SiBr(ads) → Br(ads) + Si(ads) on Mo(110) with 14.3 Si atoms per nm² preadsorbed, supercell area of 1.12 nm² by RPBE//rev-vdW-DF2 (remark: the surface itself rearranges; a lower path, on which other bonds change too, may exist) → activation barrier from the adsorbed reactant 0.93 eV
amorphous Si3N4 with 4.3 NH2 and 4.3 NH per nm², reaction Mo(CO)6 → MoC6O6(NH2)* (in which the surface's Si-N bond parts, with what it took from the surface in brackets) at a full inhibitor layer of methanesulfonic acid (bound by MeSO3H + NH2* → CH3SO3* + NH3; 3.4 per nm²), 1.16 nm² cell, gas at 10 Pa by transition-state theory on ωB97M-V//r2SCAN+rVV10 (remark: not checked against measurements; an unconfirmed saddle; its edge-sharing tetrahedra may be unusually reactive; one patch of a glass that a learned potential made; the slab has a lower form; with estimated vibrations) → log10 of the rate constant of the reaction from the adsorbed state in s⁻¹ (250 °C) -12.4
Sn(NMe2)4 adsorbed on hydroxylated monoclinic HfO2(-111), with 2.3 terminal OH, 2.3 bridging OH and 2.3 H2O per nm², molecularly adsorbed at 0.76 per nm² by r2SCAN+rVV10 (remark: at best metastable, as a reacted form is lower in r2SCAN+rVV10; a bond of the surface opens) → deformation energy of the surface 1.19 eV, deformation energy of the adsorbate 1.61 eV, interaction energy of the deformed adsorbate and surface -4.40 eV, nonlocal dispersion term of the adsorption energy -1.21 eV
bcc Mo(211) under a thin melt-quenched SiC layer, layer of 44 atoms per nm², mean of 2 samples, 146 Å² surface cell by r2SCAN (remark: not checked against measurements; a learned potential made the layer) → fraction of reflected electrons that keep their in-plane wavevector 0.34, fraction of electrons reflected into another band 0.42
fcc Rh(111) / 1 atomic plane of bcc Ta(110) / fcc Rh(111) junction, bottom-up layer order, 11:9:11 surface meshes in the common cell, largest strain 0.4%, in-plane misorientation of close-packed rows 5° between layers 1 and 2 and 5° between layers 2 and 3, twinned electrodes by r2SCAN (remark: an idealized interface) → interlayer spacing (between the Ta and the upper Rh) 2.21 Å, shortest Ta-Rh distance (between the Ta and the upper Rh) 2.62 Å
stack of α-In2Se3 (fourfold side down), α-In2Se3 (fourfold side up) and α-In2Se3 (fourfold side down) (bottom to top) in AbBcA BcAaB AbBcA stacking, sites labeled bottom to top, uppercase for anions and lowercase for cations by LDA (remark: not checked against measurements) → lattice constant (fixed at the lone layer's) 3.982 Å, electrostatic potential step (vacuum above minus below) -1268.7 mV, out-of-plane 2D polarization (positive upward) -11.233 pC/m
a free-standing (110) film of 8 cation layers cut from polar orthorhombic (Pca21) ZrO2, polar axis c, with 1 × (O replaced by 2 F) on each face per 37 Å² cell by one-shot HSE06 on r2SCAN+rVV10 orbitals and geometries (remark: not checked against measurements; the k-mesh can miss a band edge) → ionisation energy (mean of both faces) 8.89 eV, electron affinity (mean of both faces) 3.30 eV, computed band gap (counting any surface states) 5.58 eV
*CHCHCHC → *CCHCHC + *H over Ru(0001) by harmonic transition-state theory on r2SCAN+rVV10//rev-vdW-DF2 (remark: the same calculation in rev-vdW-DF2 missed its lab check on barriers) → log10 of the forward rate constant in s⁻¹ (200 °C) 10.8, log10 of the forward rate constant in s⁻¹ (300 °C) 11.2, log10 of the forward rate constant in s⁻¹ (400 °C) 11.5, log10 of the backward rate constant in s⁻¹ (300 °C, per site at unit coverages) 8.0
gas-phase reaction BF3(CO) → BF3 + CO by PBE0-D3(BJ) (remark: a ligand is only loosely held) → B-C distance to the leaving ligand in the reactant 2.788 Å, total Wiberg-Mayer bond order to the leaving ligand 0.08, Bader charge on the leaving ligand in the reactant 0.02 e, electronic dissociation energy to unrelaxed fragments 12 kJ/mol
a-InGaZnO4 at a low density of 5.53 g/cm³, O atom (neighbours Ga at 1.84 Å (which has 4 O), In at 2.16 Å (6 O), Zn at 2.19 Å (5 O), In at 2.32 Å (6 O)), quenched structure 2, no defects, broadening of 1 eV, energy axis shifted so the ZnO peak matches experiment by r2SCAN with half a core hole (remark: not checked against measurements; a learned potential made the glass) → peak cross-section of the O K-edge absorption (1st of 2 peaks) 1.04 Mb, peak cross-section of the O K-edge absorption (2nd of 2 peaks) 1.20 Mb
ruthenium monoaluminide (Pm-3m, No. 221), ledge along [001] on the (110)-oriented surface, unreconstructed single-layer step, vicinal (320) surface, terrace width 10.5 Å, most stable edge termination in PBEsol at mid-range chemical potentials, lowest-coordinated atom 8-fold Al, excess of 0.5 Al atoms per period relative to bulk plus terraces by r2SCAN+rVV10 on rescaled PBEsol geometries (remark: such dipoles came out smaller than the few measured ones) → step dipole moment per period (positive if it lowers the work function) 0.206 D
clean Co(0001), reaction HfCl4 → HfCl3* + Cl* at a full inhibitor layer of (dimethylamino)trimethylsilane (bound by SiMe3(NMe2) → SiC5H14N* + ½ H2; 2.0 per nm²), less one molecule per cell,, 1.47 nm² slab cell, gas phase at 10 Pa by transition-state theory on optB88-vdW//r2SCAN+rVV10 (remark: not checked against measurements; from a constrained structure, not a true saddle; the product can fall back, so it assumes a further step that takes 1 s; with estimated vibrations) → log10 of the net rate per site in s⁻¹, ignoring competing reactions (150 °C) -0.7, log10 of the net rate per site in s⁻¹, ignoring competing reactions (250 °C) -0.4, log10 of the net rate per site in s⁻¹, ignoring competing reactions (350 °C) -0.1
NiSi (Pnma), randomly placed interstitial C atoms, 6.2 per 100 lattice sites, begun on the site that a learned potential chose by r2SCAN on PBEsol geometries (remark: the interstitials may not be on their most stable site; many defects may have changed form on relaxing; a cell changed shape, which a film might not allow) → rough share of the projected density of states at the Fermi level (on Ni) 80 %, rough share of the projected density of states at the Fermi level (on Si) 17 %, rough share of the projected density of states at the Fermi level (on C) 3 %
reaction Si2* → 2 Si* on Si-terminated TaSi2(10-12) by optB88-vdW//rev-vdW-DF2 (remark: not checked against measurements; the surface itself rearranges) → reaction energy (each species adsorbed separately) 0.29 eV
amorphous Ta2O5 surface with an OH density of 4.7 nm⁻², reaction MoCl5 → MoCl4* + Cl* at a full inhibitor layer of acetic acid (bound by AcOH + OH* → C2H3O2* + H2O; 3.9 per nm²), surface cell area 1.27 nm² by HSE06-D3(BJ)//r2SCAN+rVV10 (remark: not checked against measurements; one patch of a glass that a learned potential made; the reference layer relaxed to a lower form; the slab has a lower form) → reaction energy (from the separated reactants to the adsorbed products) -1.07 eV
clean W(110), reaction WCl5 → WCl4* + Cl* at a full inhibitor layer of butanethiol (bound by BuSH → C4H9* + S* + ½ H2; 2.7 per nm²), 1.48 nm² slab cell, gas phase at 10 Pa by transition-state theory on r2SCAN+rVV10 (remark: not checked against measurements; from a constrained structure, not a true saddle; the adsorbed precursor is ionized, so this holds only at about one per cell; the inhibitors move aside, over an unknown barrier; the rate leaves out the wait in a deeper state, so may be far too fast; the top may be a constrained point on the way into the layer; with estimated vibrations) → Arrhenius activation energy of the reaction from the adsorbed state (400 °C) 0.27 eV, log10 of the prefactor of the reaction from the adsorbed state in s⁻¹ (400 °C) 12.2, log10 of the rate constant of the reaction from the adsorbed state in s⁻¹ (400 °C) 10.2, log10 of the forward rate per site in s⁻¹, ignoring the reverse reaction (400 °C) 4.0